Calculated properties

| Formula | System | Method | Remark | Result |
|---|---|---|---|---|
| amorphous TiO2 with 4.1 OH per nm² | reaction [C6H5N]H* + Hf(NMe2)4 → [C6H5N]Hf(NMe2)3* + HNMe2 (Hf(NMe2)4 = tetrakis(dimethylamido)hafnium) at a full inhibitor layer of aniline (bound by aniline + OH* → C6H6N* + H2O; 2.7 per nm²), 1.46 nm² cell, gas at 10 Pa | transition-state theory on HSE06-D3(BJ)//r2SCAN+rVV10 | not checked against measurements; one patch of a glass that a learned potential made; with estimated vibrations | base-10 logarithm of the per-site net rate in s⁻¹ at 150 °C, assuming no competing reactions -8.2; base-10 logarithm of the per-site net rate in s⁻¹ at 250 °C, assuming no competing reactions -4.1; base-10 logarithm of the per-site net rate in s⁻¹ at 350 °C, assuming no competing reactions -3.2 |
| amorphous SiO2 with 4.1 OH per nm² | reaction O-H* + MoO2Br2 → O-MoO2Br* + HBr at a full inhibitor layer of acetic acid (bound by AcOH + OH* → C2H3O2* + H2O; 3.4 per nm²), less one molecule per cell,, 1.45 nm² cell, gas at 10 Pa | transition-state theory on HSE06-D3(BJ)//r2SCAN+rVV10 | not checked against measurements; one patch of a glass that a learned potential made; the slab has a lower form; with estimated vibrations | base-10 logarithm of the per-site net rate in s⁻¹ at 250 °C, assuming no competing reactions -0.6; base-10 logarithm of the per-site net rate in s⁻¹ at 400 °C, assuming no competing reactions -0.6; base-10 logarithm of the per-site net rate in s⁻¹ at 550 °C, assuming no competing reactions -0.6 |
| amorphous HfO2 with 6.7 OH/nm² | reaction [C5H7O2]* + HfCp2Me2 → Me* + [C5H7O2]Hf(C5H5)2Me* (HfCp2Me2 = bis(cyclopentadienyl)dimethylhafnium) at a full inhibitor layer of acetylacetone (enol) (bound by Hacac + OH* → C5H7O2* + H2O; 3.3 per nm²), less one molecule per cell,, at a gas pressure of 10 Pa, in a 1.19 nm² simulation cell | transition-state theory on ωB97M-V//r2SCAN+rVV10 | not checked against measurements; a product has no bond to the surface, and might desorb; an unconfirmed saddle; one patch of a glass that a learned potential made; the product can fall back, so it assumes a further step that takes 1 s; with estimated vibrations | base-10 logarithm of the per-site net rate in s⁻¹ at 150 °C, assuming no competing reactions -15.6; base-10 logarithm of the per-site net rate in s⁻¹ at 250 °C, assuming no competing reactions -15.7; base-10 logarithm of the per-site net rate in s⁻¹ at 350 °C, assuming no competing reactions -15.7 |
| amorphous Al2O3 with 7.2 OH/nm² | reaction CF3COOH → O2CCF3* + H*, at a gas pressure of 10 Pa, in a 1.11 nm² simulation cell | transition-state theory on HSE06-D3(BJ)//r2SCAN+rVV10 | r2SCAN+rVV10 missed its lab check on sticking probabilities; one patch of a glass that a learned potential made; other bonds change too; the product can fall back, so it assumes a further step that takes 1 s; the product is barely a minimum; the slab has a lower form; with estimated vibrations | base-10 logarithm of the per-site net rate in s⁻¹ at 150 °C, assuming no competing reactions -1.5; base-10 logarithm of the per-site net rate in s⁻¹ at 250 °C, assuming no competing reactions -3.2; base-10 logarithm of the per-site net rate in s⁻¹ at 350 °C, assuming no competing reactions -5.0; base-10 logarithm of the per-site net rate in s⁻¹ at 450 °C, assuming no competing reactions -6.3 |
| pristine Cu(111) | reaction Ru(dmbd)(CO)3 → Ru(dmbd)(CO)2* + CO* (Ru(dmbd)(CO)3 = tricarbonyl(2,3-dimethylbutadiene)ruthenium) at a full inhibitor layer of acetic acid (bound by AcOH → C2H3O2* + ½ H2; 6.7 per nm²), at a gas pressure of 10 Pa, in a 1.48 nm² simulation cell | transition-state theory on rev-vdW-DF2//r2SCAN+rVV10 | not checked against measurements; a higher saddle may lie on the way; a product has no bond to the surface, and might desorb; a surface atom is drawn up, over an unknown barrier; from a constrained structure, not a true saddle; the product can fall back, so it assumes a further step that takes 1 s; with estimated vibrations | base-10 logarithm of the per-site net rate in s⁻¹ at 150 °C, assuming no competing reactions -37.8; base-10 logarithm of the per-site net rate in s⁻¹ at 250 °C, assuming no competing reactions -33.7; base-10 logarithm of the per-site net rate in s⁻¹ at 350 °C, assuming no competing reactions -30.9 |
| amorphous Si3N4 with surface densities of 4.3 NH2 and 4.3 NH per nm² | reaction Ru(dmbd)(CO)3 → Ru(dmbd)(CO)2* + CO (Ru(dmbd)(CO)3 = tricarbonyl(2,3-dimethylbutadiene)ruthenium) at a full inhibitor layer of acetic acid (bound by AcOH + NH2* → C2H3O2* + NH3; 4.3 per nm²), at a gas pressure of 10 Pa, in a 1.16 nm² simulation cell | transition-state theory on r2SCAN+rVV10 | not checked against measurements; a spectator ligand has slipped on or left its metal; its edge-sharing tetrahedra may be unusually reactive; one patch of a glass that a learned potential made; the slab has a lower form; with estimated vibrations | base-10 logarithm of the per-site net rate in s⁻¹ at 150 °C, assuming no competing reactions -24.9; base-10 logarithm of the per-site net rate in s⁻¹ at 250 °C, assuming no competing reactions -20.2; base-10 logarithm of the per-site net rate in s⁻¹ at 350 °C, assuming no competing reactions -17.0 |
| bare TiN(100) | reaction SiMe2(nBu)(NMe2) → C8H20NSi* + H* (by C-H scission, on the surface's metal atoms; SiMe2(nBu)(NMe2) = butyl(dimethylamino)dimethylsilane), 1.16 nm² cell, gas at 10 Pa | transition-state theory on optB88-vdW//r2SCAN+rVV10 | r2SCAN+rVV10 missed its lab check on sticking probabilities; assumes that the H is carried off; crowded by its periodic images | base-10 logarithm of the per-site net rate in s⁻¹ at 150 °C, assuming no competing reactions -4.4; base-10 logarithm of the per-site net rate in s⁻¹ at 250 °C, assuming no competing reactions -3.6; base-10 logarithm of the per-site net rate in s⁻¹ at 350 °C, assuming no competing reactions -3.7; base-10 logarithm of the per-site net rate in s⁻¹ at 450 °C, assuming no competing reactions -3.7 |
| model native oxide of Mo: a-MoO3, 4.1 OH nm⁻² | reaction O-H* + MoCl5 → O-MoCl4* + HCl at a full inhibitor layer of aniline (bound by aniline + OH* → C6H6N* + H2O; 2.7 per nm²), at a gas pressure of 10 Pa, in a 1.46 nm² simulation cell | transition-state theory on rev-vdW-DF2//r2SCAN+rVV10 | not checked against measurements; a higher saddle may lie on the way; a structure isn't fully relaxed; from a constrained structure, not a true saddle; one patch of a glass that a learned potential made; with estimated vibrations | base-10 logarithm of the per-site net rate in s⁻¹ at 250 °C, assuming no competing reactions 2.6; base-10 logarithm of the per-site net rate in s⁻¹ at 400 °C, assuming no competing reactions 1.9; base-10 logarithm of the per-site net rate in s⁻¹ at 550 °C, assuming no competing reactions 1.5 |
| bare Ru(0001) | reaction RuO4 → RuO3* + O* at a full inhibitor layer of iodoethane (bound by EtI → C2H4* + I* + ½ H2; 2.5 per nm²), 1.57 nm² cell, gas at 10 Pa | transition-state theory on rev-vdW-DF2//r2SCAN+rVV10 | not checked against measurements; from a constrained structure, not a true saddle; its electronic state is in doubt; the inhibitors move aside, over an unknown barrier; with estimated vibrations | base-10 logarithm of the per-site net rate in s⁻¹ at 150 °C, assuming no competing reactions 4.3; base-10 logarithm of the per-site net rate in s⁻¹ at 250 °C, assuming no competing reactions 4.3; base-10 logarithm of the per-site net rate in s⁻¹ at 350 °C, assuming no competing reactions 4.2 |
| amorphous Ta2O5 with 4.7 OH/nm² | reaction [C6H5N]H* + Hf(NMe2)4 → [C6H5N]Hf(NMe2)3* + HNMe2 (Hf(NMe2)4 = tetrakis(dimethylamido)hafnium) at a full inhibitor layer of aniline (bound by aniline + OH* → C6H6N* + H2O; 3.9 per nm²), less one molecule per cell,, at a gas pressure of 10 Pa, in a 1.27 nm² simulation cell | transition-state theory on optB88-vdW//r2SCAN+rVV10 | not checked against measurements; from a constrained structure, not a true saddle; one patch of a glass that a learned potential made; the slab has a lower form; the true top may be higher; with estimated vibrations | base-10 logarithm of the per-site net rate in s⁻¹ at 150 °C, assuming no competing reactions -5.2; base-10 logarithm of the per-site net rate in s⁻¹ at 250 °C, assuming no competing reactions -5.5; base-10 logarithm of the per-site net rate in s⁻¹ at 350 °C, assuming no competing reactions -5.7 |
| amorphous WO3 with 4.1 OH/nm² (model of the native oxide on W) | reaction [C4H9S]* + MoCl5 → Cl* + [C4H9S]MoCl4 at a full inhibitor layer of butanethiol (bound by BuSH + OH* → C4H9S* + H2O; 4.1 per nm²), at a gas pressure of 10 Pa, in a 1.46 nm² simulation cell | transition-state theory on HSE06-D3(BJ)//r2SCAN+rVV10 | not checked against measurements; a lower path may exist; a structure isn't fully relaxed; an unconfirmed saddle; one patch of a glass that a learned potential made; other bonds change too; with estimated vibrations | base-10 logarithm of the per-site net rate in s⁻¹ at 250 °C, assuming no competing reactions -3.7; base-10 logarithm of the per-site net rate in s⁻¹ at 400 °C, assuming no competing reactions -3.0; base-10 logarithm of the per-site net rate in s⁻¹ at 550 °C, assuming no competing reactions -2.5 |
| bare Mo(110) | reaction Mo(CO)6 → Mo(CO)5* + CO* at a full inhibitor layer of methanesulfonic acid (bound by MeSO3H → CH3SO3* + ½ H2; 5.9 per nm²), 1.54 nm² cell, gas at 10 Pa | transition-state theory on rev-vdW-DF2//r2SCAN+rVV10 | not checked against measurements; from a constrained structure, not a true saddle; the final products' energy is unknown; the inhibitors move aside, over an unknown barrier; with estimated vibrations | base-10 logarithm of the per-site net rate in s⁻¹ at 150 °C, assuming no competing reactions -75.5; base-10 logarithm of the per-site net rate in s⁻¹ at 250 °C, assuming no competing reactions -61.8; base-10 logarithm of the per-site net rate in s⁻¹ at 350 °C, assuming no competing reactions -52.4 |
| pristine W(110) | reaction Si2Cl6 → Si(SiCl3)Cl2* + Cl* at a full inhibitor layer of aniline (bound by aniline → C6H6N* + ½ H2; 2.0 per nm²), less one molecule per cell,, at a gas pressure of 10 Pa, in a 1.48 nm² simulation cell | transition-state theory on rev-vdW-DF2//r2SCAN+rVV10 | not checked against measurements; an upper limit; other bonds change too; with estimated vibrations | base-10 logarithm of the per-site net rate in s⁻¹ at 250 °C, assuming no competing reactions 4.1; base-10 logarithm of the per-site net rate in s⁻¹ at 400 °C, assuming no competing reactions 4.1; base-10 logarithm of the per-site net rate in s⁻¹ at 550 °C, assuming no competing reactions 4.0 |
| disordered RuO2 layer on Ru(0001), with 3.8 OH per nm² (a model of ruthenium's native oxide) | reaction [C2H3O2]* + Ru(tmm)(CO)3 → [C2H3O2]Ru(tmm)(CO)2* + CO (Ru(tmm)(CO)3 = tricarbonyl(trimethylenemethane)ruthenium) at a full inhibitor layer of acetic acid (bound by AcOH + OH* → C2H3O2* + H2O; 3.8 per nm²), less one molecule per cell,, 1.57 nm² cell, gas at 10 Pa | transition-state theory on optB88-vdW//r2SCAN+rVV10 | not checked against measurements; an unconfirmed saddle; its electronic state is in doubt; one patch of a glass that a learned potential made; the reference layer relaxed to a lower form; with estimated vibrations | base-10 logarithm of the per-site net rate in s⁻¹ at 150 °C, assuming no competing reactions -16.3; base-10 logarithm of the per-site net rate in s⁻¹ at 250 °C, assuming no competing reactions -13.4; base-10 logarithm of the per-site net rate in s⁻¹ at 350 °C, assuming no competing reactions -11.5 |
| amorphous Si2N2O (1.7 NH2/nm², 3.4 OH/nm², 3.4 NH/nm²) | reaction N-H* + Si2H6 → N-SiH2(SiH3)* + H2, at a gas pressure of 10 Pa, in a 1.18 nm² simulation cell | transition-state theory on rev-vdW-DF2//r2SCAN+rVV10 | this method missed its lab check on sticking probabilities; its edge-sharing tetrahedra may be unusually reactive; one patch of a glass that a learned potential made; the slab has a lower form; with estimated vibrations | base-10 logarithm of the per-site net rate in s⁻¹ at 150 °C, assuming no competing reactions -13.3; base-10 logarithm of the per-site net rate in s⁻¹ at 250 °C, assuming no competing reactions -10.9; base-10 logarithm of the per-site net rate in s⁻¹ at 350 °C, assuming no competing reactions -9.2; base-10 logarithm of the per-site net rate in s⁻¹ at 450 °C, assuming no competing reactions -8.0 |
| pristine Co(0001) | reaction Ru(EtCp)2 → Ru(EtCp)* + EtCp* (Ru(EtCp)2 = bis(ethylcyclopentadienyl)ruthenium) at a full inhibitor layer of aniline (bound by aniline → C6H6N* + ½ H2; 2.0 per nm²), less one molecule per cell,, at a gas pressure of 10 Pa, in a 1.47 nm² simulation cell | transition-state theory on optB88-vdW//r2SCAN+rVV10 | not checked against measurements; from a constrained structure, not a true saddle; the product can fall back, so it assumes a further step that takes 1 s; the top may be a constrained point on the way into the layer; with estimated vibrations | base-10 logarithm of the per-site net rate in s⁻¹ at 150 °C, assuming no competing reactions 4.1; base-10 logarithm of the per-site net rate in s⁻¹ at 250 °C, assuming no competing reactions 2.9; base-10 logarithm of the per-site net rate in s⁻¹ at 350 °C, assuming no competing reactions 0.4 |